Within r²SCAN+SOC, W₂TiSi₂C₅ (P3m1, No. 156) is found to have a density of states within about 0.4 eV of the Fermi level of 0.388 states/eV per atom.

The (100) surface of V3W2Mo3 (Immm) (7.7 Å film) was studied in HSE06 hybrid DFT, where its work function equals 3.90 eV.

CrSCl (Pmmn, No. 59) was studied in sX-LDA, where its calculated widest gap near the Fermi level equals 1.296 eV, its calculated gap between filled and empty levels equals 1.296 eV and its largest spin moment on one atom equals 3.418 μB.

Within r2SCAN meta-GGA, a (1 0 0) slab of Li₂Ta₃N₅ (C2/m, No. 12) (9.7 Å thin film) is found to have a surface energy of 1.76 J/m².

A (1 0 0) slab of Rb₂NiSb₂ (Cmcm, No. 63) (7.3 Å thin film) was studied in r²SCAN+rVV10, where its surface energy equals 0.28 J/m².

A neutral He interstitial in Ca4PAsBr2 (P2/m) (32-atom cell, from the pure elements) was studied in GGA-PBEsol, where its formation energy equals 0.65 eV.

A (0 1 0) slab of Zn₅S₂SeTe₂ (Cm, No. 8) (6.0 Å thin film) was studied in PET-MAD-S 1.6 (machine-learned potential), where its surface energy equals 0.42 J/m².

A (1 0 0) slab of Ti₂BN (Cmcm, No. 63) (6.2 Å thin film) was studied in DFT-LDA, where its density of states within about 0.2 eV of the Fermi level equals 0.595 states/eV per atom.

Ti3ZnAl2 (P4/mmm) was studied in r2SCAN meta-GGA, where its density of states within about 0.2 eV of the Fermi level equals 0.846 states/eV per atom.

Nb₄Co₅NiAl₂ (Amm2, No. 38) was studied in r2SCAN meta-GGA, where its volume equals 13.1 Å³ per atom.

A (001) slab of Au₂Cu (~11 Å thick, outermost Au replaced by Pd) was studied in GGA-PBEsol, where its work function equals 5.17 eV.

A (101̄0) slab of Hf₂CrB₆ (P6/mmm, No. 191) (4.6 Å thin film) was studied in HSE06 hybrid DFT (remark: doubtful: it includes the strain energy of another functional's geometry), where its surface energy equals 3.28 J/m².

Within sX-LDA, Cs substituting for Rb (site 2 of 2) in Rb2Po3 (Cc) (1 in 12) is found to have a calculated widest gap near the Fermi level of 0.404 eV and a calculated gap between filled and empty levels of 0.404 eV.

Pd₄As (P4̄2₁c, No. 114) was studied in GGA-PBEsol, where its volume equals 15.1 Å³ per atom.

In2Sb4O8BrCl (I4/mmm) was studied in revTPSS, where its electron effective mass equals 0.25 electron masses.

A neutral vacant barium site (Va_Ba) (14-fold site) in Ba₅Pd₂Bi (Fmmm, No. 69) (32-atom supercell, referenced to the pure elements) was studied in r²SCAN+SOC (remark: doubtful: it includes the strain energy of another functional's geometry), where its formation energy equals 0.20 eV.